Simulation summary

Rh4IrIn5 in P4/mmm / r2SCAN / ρλ along the worst axis 20.2 ×10⁻¹⁶ Ω m²
Zr3Pd2Ga4 in C2/m / r2SCAN / ρλ along the worst axis 30.9 ×10⁻¹⁶ Ω m²
Sc2Rh5AuB2 in P4/mbm / r2SCAN / ρλ along the worst axis 41.3 ×10⁻¹⁶ Ω m²
V4AlC3 MAX phase in P63/mmc / r2SCAN / ρλ along the worst axis 45.1 ×10⁻¹⁶ Ω m²
SrFeSi in P4/nmm / r2SCAN+rVV10 / ρλ along the worst axis 79.7 ×10⁻¹⁶ Ω m²
La2Ni4BiSb3 in P-4m2 / r2SCAN / ρλ along the worst axis 32.4 ×10⁻¹⁶ Ω m²
La4IrPd in C2/c / r2SCAN / ρλ along the worst axis 27.8 ×10⁻¹⁶ Ω m²
Ba3Au2Bi4 in C2/m / r2SCAN+rVV10 / ρλ along the worst axis 180 ×10⁻¹⁶ Ω m²
LaMg4Cu2 in Cmmm / r2SCAN / ρλ along the worst axis 15.9 ×10⁻¹⁶ Ω m²
Sc4Pt3Cu in Pm / r2SCAN / ρλ along the worst axis 29.4 ×10⁻¹⁶ Ω m²
Ta3FeRu2 in Cmmm / r2SCAN / ρλ along the worst axis 24.9 ×10⁻¹⁶ Ω m²
Sr3Pd2Ge3 in Cmcm / r2SCAN / ρλ along the worst axis 33.9 ×10⁻¹⁶ Ω m²
Sc2Pd2Al in C2/c / r2SCAN / ρλ along the worst axis 29.4 ×10⁻¹⁶ Ω m²
LaRhZn2 in Cmcm / r2SCAN / ρλ along the worst axis 30.5 ×10⁻¹⁶ Ω m²
Y3Mg3Au2Ga in P-62m / r2SCAN / ρλ along the worst axis 28.4 ×10⁻¹⁶ Ω m²
La3SbSe2 in Immm / r2SCAN+rVV10 / ρλ along the worst axis 19.2 ×10⁻¹⁶ Ω m²
Sn3Sb2As in I4/mmm / r2SCAN+rVV10 / ρλ along the worst axis 11.8 ×10⁻¹⁶ Ω m²
ScWIr6 in P4/mmm / r2SCAN / ρλ along the worst axis 12.6 ×10⁻¹⁶ Ω m²
La2Ni6B in R-3m / r2SCAN / ρλ along the worst axis 29.6 ×10⁻¹⁶ Ω m²
La2ZnSb in Amm2 / r2SCAN+rVV10 / ρλ along the worst axis 63.4 ×10⁻¹⁶ Ω m²
Sc2Ta4Sn3C3 in C2/c / r2SCAN / ρλ along the worst axis 35.0 ×10⁻¹⁶ Ω m²
Sr4LaIn5 in P4/mmm / r2SCAN / ρλ along the worst axis 24.6 ×10⁻¹⁶ Ω m²
Ba3RhPt6B2 in R-3m / r2SCAN / ρλ along the worst axis 33.2 ×10⁻¹⁶ Ω m²
ZrZnAl in Imma / r2SCAN / ρλ along the worst axis 26.4 ×10⁻¹⁶ Ω m²